DFT results

Ag2HgSiTeS3 (Cm, no. 8) by r2SCAN+rVV10 => B0 50 GPa
strontium nickel nitride SrNiN (Pnma, no. 62) by DFT-PBEsol => B0 71 GPa
ZrOS (P213) by DFT-r2SCAN => B0 143 GPa
Ti-Nb-Fe-Sn compound Ti3NbFe8Sn4 (Pm-3m, no. 221) by DFT-r2SCAN => B0 137 GPa
Fe14(BF4)3F39 (R3, no. 146) by r2SCAN+U => B0 28 GPa
Sc-Ir-Zn-Ga compound ScIrZnGa (F-43m, no. 216) by DFT-r2SCAN => B0 145 GPa
ordered KGe0.5Si0.5B3 (R3m, no. 160) by DFT-r2SCAN => B0 96 GPa
Sc-Pt-Zn compound ScPtZn2 (Fm-3m, no. 225) by DFT-r2SCAN => B0 141 GPa
LiB5O2N4 (P-4m2, no. 115) by DFT-r2SCAN => B0 286 GPa
VCr2As3 (P63/mcm) by DFT-r2SCAN => B0 106 GPa
CaLaPtAuAs2 (Pmma, no. 51) by DFT-r2SCAN => B0 87 GPa
PbFe2TeO6 (Cmc21, no. 36) by r2SCAN+U => B0 91 GPa
Sc2VCr2Ge4 (Pnma) by DFT-r2SCAN => B0 91 GPa
FeO(OH)·H2O (Cmc21, no. 36) by r2SCAN+U+rVV10 => B0 92 GPa
barium fluorosilicate (BaSiF6) (F-43m, no. 216) by DFT-r2SCAN => B0 34 GPa
Zr2TiCo3NiSn3 (P3m1, no. 156) by DFT-PBEsol => B0 153 GPa
Mg13Cd2Zn3Ni3O21 (Cm) by r2SCAN+U => B0 173 GPa
calcium iridium aluminum silicide Ca4IrAlSi2 (I4/mcm, no. 140) by DFT-r2SCAN => B0 58 GPa
FeP2TeO8 (P-1, no. 2) by r2SCAN+U => B0 19 GPa
Mg5SiSb2 (I-4m2, no. 119) by DFT-r2SCAN => B0 45 GPa
Cu3Co2Se4 (P-42m) by DFT-r2SCAN => B0 70 GPa
Mn2Pt3S6 (R-3m) by DFT-r2SCAN => B0 42 GPa
tantalum chromium aluminum carbide Ta12CrAl5C6 (P-62m, no. 189) by DFT-r2SCAN => B0 199 GPa
Cu3MnScHfO6 (P6322, no. 182) by r2SCAN+U => B0 139 GPa